Simulation summary

crystal & space group & case & functional & remark & isotropic hyperfine parameter a for ²⁷Al [MHz] & ²⁷Al anisotropic hyperfine constant b (A∥ = a + 2b) [MHz] \\
\hline
AlN (aluminum nitride) & - & Al-site Y next to Al-site Zr (YAl–ZrAl), charge -1, spin 1, about Cs symmetry, nucleus: Al with 4 N at 1.86 to 1.94 Å, 3.31 Å from the atom with the most spin & DD-PBE0 on HSE06 geometries & sensitive to the k-mesh; the isotropic part lacks core polarization & 4.72 & 0.32 \\
theta-aluminium oxide & - & Al-site Mg (MgAl), charge +1, spin 1, on the Al site with 6 O at a mean 1.93 Å, about Cs symmetry, nucleus: Al with 6 O at 1.87 to 1.97 Å, 1.97 Å from the atom with the most spin, mean of 2 alike & r2SCAN on HSE06 geometries & the isotropic part lacks core polarization & -6.98 & 0.38 \\
4H-silicon carbide & P6$_3$mc & Si-site Al next to C-site F (AlSi–FC), 4H polytype, charge +1, spin 1/2, on the hexagonal site of Si and the quasi-cubic site of C, about Cs symmetry, nucleus: Al with 3 C at 1.93 to 1.95 Å and 1 F at 1.95 Å, part of the defect, 3.43 Å from the atom with the most spin & PBEsol on HSE06 geometries & this charge is never the stable one; the isotropic part lacks core polarization & 10.3 & 3.52 \\
ZrSiO4 & I41/amd & Al on Si's site next to interstitial H, charge -1, spin 1/2, about C1 symmetry, nucleus: Al with 4 O at 1.71 to 1.78 Å, part of the defect, 3.86 Å from the atom with the most spin & PBEsol on HSE06 geometries & this charge is never the stable one; the isotropic part lacks core polarization & 2.19 & 0.29 \\